Formula & Symmetry & Case & Theory & Result \\
\hline
In4S3 & Cmc21 & temperature: 300 & Boltzmann equation in r2SCAN & average κL at 300 K (BTE, r2SCAN) 0.68 W/(m·K); r2SCAN BTE phonon thermal conductivity κph in the direction of poorest heat conduction at 300 K 0.46 W/(m·K); ratio of κL in the most conductive direction to that in the least conductive at 300 K (Boltzmann transport, r²SCAN) 2.41; average relative linewidth ⟨Γ/ω⟩ at 300 K from the r2SCAN phonon Boltzmann equation 5.30 %; off-diagonal fraction κOD/κL at 300 K (BTE, r2SCAN) 19.74 % \\
ordered In0.5Ga0.5S & Pnma & temperature: 300 & Boltzmann equation in r2SCAN+rVV10 & average κL at 300 K (BTE, r2SCAN) 6.77 W/(m·K); vdW-corrected r2SCAN phonon thermal conductivity κph in the direction of poorest heat conduction at 300 K 2.82 W/(m·K); lattice thermal conductivity anisotropy κ_max/κ_min at 300 K (dispersion-corrected r2SCAN) 4.4; average frequency-normalised phonon broadening at 300 K from r2SCAN including dispersion interactions 1.0 %; off-diagonal fraction κOD/κL at 300 K (BTE, r2SCAN) 2.00 % \\
Al2GeSe & P-4m2 & temperature: 300, grain: 20 & Boltzmann equation in r2SCAN+rVV10 & average κL at 300 K (BTE, r2SCAN) 24.44 W/(m·K); r2SCAN BTE phonon thermal conductivity κph in the direction of poorest heat conduction at 300 K 23.09 W/(m·K); ratio of κL in the most conductive direction to that in the least conductive at 300 K (Boltzmann transport, r²SCAN) 1.09; average relative linewidth ⟨Γ/ω⟩ at 300 K from the r2SCAN phonon Boltzmann equation 0.90 %; off-diagonal fraction κOD/κL at 300 K (BTE, r2SCAN) 0.21 %; orientationally averaged lattice contribution to the thermal conductivity for a crystallite size of 20 nm at 300 K (vdW-corrected r2SCAN) 5.19 W/(m·K) \\
CuAu-ordered Ga0.5Al0.5N & - & temperature: 300, grain: 20 & Boltzmann equation in r2SCAN & average κL at 300 K (BTE, r2SCAN) 145.24 W/(m·K); r2SCAN BTE phonon thermal conductivity κph in the direction of poorest heat conduction at 300 K 118.61 W/(m·K); ratio of κL in the most conductive direction to that in the least conductive at 300 K (Boltzmann transport, r²SCAN) 1.34; average relative linewidth ⟨Γ/ω⟩ at 300 K from the r2SCAN phonon Boltzmann equation 0.30 %; off-diagonal fraction κOD/κL at 300 K (BTE, r2SCAN) 0.00 %; r2SCAN orientationally averaged lattice thermal conductivity κ_lat for 20 nm grains at 300 K 18.1 W/(m·K) \\